Simulation summary

Au2Ba2Ge4SbSn (No. 38) by HSE06 -> lowest optical phonon at the zone centre (negative if imaginary) 52.13 cm⁻¹
Au2BaZn2 (No. 139) by PET-OMAD-S (machine-learned potential) -> bulk modulus 65 GPa
CuSiSn2Sr (No. 107) by PBEsol -> bulk modulus 66 GPa
O4SnZr (No. 88) by r2SCAN -> computed band gap 3.95 eV
CdKRbTe2 (No. 119) by mBEEF -> volume 40.7 Å³ per atom
S3Se3Sn2Ti (No. 156) by PET-OMAD-S+D3(BJ) (machine-learned potential) (remark: without LO-TO splitting) -> top optical phonon 338 cm⁻¹
MgCu2GeSe3Te (Cm) by SevenNet-l3i5 (machine-learned potential) -> volume 24.7 Å³ per atom
HfIn3Y2 (No. 123) by WC -> energy of formation -0.40 eV per atom
MgSO4 (I-4), +0.5% uniaxial strain along [001] by HSE06 -> computed band gap 7.43 eV
W3Mo3SnGe (R3) by r2SCAN -> resistivity from phonons at 300 K (in the basal plane) 18.14 μΩ cm, resistivity from phonons at 300 K (along c) 18.06 μΩ cm, electron-phonon coupling constant λ 0.458, electrons' mean free path at 300 K 6.145 nm
PdLiIn2 (Fm-3m) by r2SCAN -> volume 17.6 Å³ per atom
Cd2H6Sr (No. 162) by SCAN+rVV10 -> hole mass (harmonic mean over directions) 0.470 m_e
NbMo3S2Se6 (P3m1) by LDA -> density of states within about 0.4 eV of the Fermi level 0.221 states/eV per atom
Cl5Cs2ISn2 (No. 38), -2% (001) biaxial strain by r2SCAN -> energy relative to the unstrained cell 5.117 meV/atom, mean in-plane stress, positive in tension -1.141 GPa
Ti3ZnN (P63/mmc) by PET-OMat-S (machine-learned potential) (remark: without LO-TO splitting) -> top optical phonon 818 cm⁻¹
CdMnV (No. 107) by HSE06 -> elastic constant C13 101.8 GPa, elastic constant C33 183.9 GPa, elastic constant C44 92.48 GPa, Poisson's ratio (Hill average) 0.252, longitudinal speed of sound in a polycrystal 5.728 km/s, transverse speed of sound in a polycrystal 3.298 km/s